DFT results

[DFT (LDA)] Sb, slab model of the (0001) surface, thickness ≈ 7 Å (remark: doubtful): density of states within about 0.2 eV of the Fermi level = 0.103 states/eV per atom